First-principles data

At the r²SCAN on r²SCAN+rVV10 geometries level, a surface Mo atom (bonded to 10 Mo, and to C and Mo of the adsorbate; level with the adsorbate-free surface's top heavy atom) beside the adsorbed product of the step Mo(CO)6 → Mo(CO)5* + CO* on clean Mo(110) surface (surface coverage 0.89 nm⁻²) (remark: the product may have lower forms) shows a ground-state QTAIM charge of Mo of 0.19 e and a Bader atomic charge q(Mo) in the core-hole final state, hole charge counted of -0.28 e.